Calculated properties

At the r2SCAN level, rhombohedral InNb3(PO4)6 (R3) shows an energy separation between the two highest valence bands of 0.00 eV.

At the r2SCAN+rVV10 level, AsSCl (P21/c) shows an energy separation between the two highest valence bands of 0.34 eV.

According to r2SCAN, monoclinic K5InMo4O16 (C2/c) has an energy separation between the two highest valence bands of 0.00 eV.

According to r2SCAN+rVV10, rhombohedral MgAsSe3 (R-3) has an energy separation between the two highest valence bands of 0.06 eV.

According to r2SCAN, monoclinic Ba3Pb(SO4)4 (Pm) has an energy separation between the two highest valence bands of 0.01 eV.

According to r2SCAN+rVV10, monoclinic K2Ag2ThTe4 (C2/m) has an energy separation between the two highest valence bands of 0.40 eV.

According to r2SCAN+rVV10, C3H3BrN2 (P21/c) has an energy separation between the two highest valence bands of 0.00 eV.

According to r2SCAN+rVV10, tetragonal RbNaMg2P2 (P4mm) has an energy separation between the two highest valence bands of 0.00 eV.

At the r2SCAN level, orthorhombic CaLuCuSe3 (Cmcm) shows an energy separation between the two highest valence bands of 0.00 eV.

At the r2SCAN level, orthorhombic BaZnP14 (Pnma) shows an energy separation between the two highest valence bands of 0.00 eV.

According to r2SCAN+rVV10, Ag2AuInBr6 (R3) has an energy separation between the two highest valence bands of 0.00 eV.

According to r2SCAN+rVV10, orthorhombic CsNa2CuCl4 (Cmcm) has an energy separation between the two highest valence bands of 0.00 eV.

At the r2SCAN+rVV10 level, tetragonal SrHAt (P4/nmm) shows an energy separation between the two highest valence bands of 0.45 eV.

According to r2SCAN, triclinic Lu4Zr3O12 (P1) has an energy separation between the two highest valence bands of 0.03 eV.

According to r2SCAN+rVV10, monoclinic C5H6O4S3 (C2/c) has an energy separation between the two highest valence bands of 0.36 eV.

At the r2SCAN level, monoclinic KVO2(IO3)2 (P2_1/c) shows an energy separation between the two highest valence bands of 0.00 eV.

According to r2SCAN+rVV10, monoclinic arsenic monosulfide (C2/c) has an energy separation between the two highest valence bands of 0.10 eV.

At the r2SCAN level, Cs2Zn4V4O15 (C2/c) shows an energy separation between the two highest valence bands of 0.00 eV.

According to r2SCAN+rVV10, C14H20O2S (P1) has an energy separation between the two highest valence bands of 0.08 eV.

At the r2SCAN level, orthorhombic Ca2InGaS5 (Cmc2_1) shows an energy separation between the two highest valence bands of 0.02 eV.

At the r2SCAN+rVV10 level, K2AuI (P21/m) shows an energy separation between the two highest valence bands of 1.72 eV.

At the r2SCAN level, tetragonal yttrium oxysulphate (I-42m) shows an energy separation between the two highest valence bands of 0.02 eV.

At the r2SCAN+rVV10 level, KAg2AsSe3S (Cm) shows an energy separation between the two highest valence bands of 0.70 eV.

According to r2SCAN, monoclinic scandium sesquiselenide (C2/c) has an energy separation between the two highest valence bands of 0.03 eV.